Computed values

HP1-silicon disulfide, at 8 gigapascals
functional: r2SCAN+D3(BJ)
lowest optical phonon at the zone centre (negative if imaginary): 106.7 cm⁻¹

wurtzite aluminum arsenide (No. 186), at 1 gigapascals
functional: DFT-PBEsol
lowest optical phonon at the zone centre (negative if imaginary): 65.33 cm⁻¹
mean lattice thermal conductivity at 300 K: 58.73 W/(m K)
lattice thermal conductivity across the c axis at 300 K: 58.27 W/(m K)
lattice thermal conductivity along the c axis at 300 K: 59.65 W/(m K)
mean lattice thermal conductivity at 300 K with a single isotope of each element: 58.73 W/(m K)
measured: AlAs (F-43m) at ambient pressure: thermal conductivity = 0.91 W/(cm K), thermal conductivity = 0.8 W/(cm K), or 80 W/(m K) (300 K); AlAs (zincblende, F-43m) at ambient pressure: thermal conductivity = 0.91 W/(cm K) (300 K)

trigonal cadmium(II) bromide (No. 156)
functional: rVV10
lowest optical phonon at the zone centre (negative if imaginary): 17.61 cm⁻¹

monoclinic zirconium triselenide (No. 11), ε_[010] = -2%, uniaxial
functional: GFN1-xTB (tight binding)
lowest optical phonon at the zone centre (negative if imaginary): 48.65 cm⁻¹

rhombohedral GeSb2Se4 (No. 166), at 1.5 gigapascals
functional: rVV10
lowest optical phonon at the zone centre (negative if imaginary): 28.04 cm⁻¹

Al5N2P2Sb (R3m)
functional: PET-OMat-S (machine-learned potential)
lowest optical phonon at the zone centre (negative if imaginary): 54.32 cm⁻¹

tetragonal Hf2SiP3 (No. 115)
functional: MACE-MPA-0 (machine-learned potential)
lowest optical phonon at the zone centre (negative if imaginary): 80.73 cm⁻¹

Ga5Al2P3Sb4 (R3m), at 1.5 GPa
functional: DFT-r2SCAN
lowest optical phonon at the zone centre (negative if imaginary): 31.07 cm⁻¹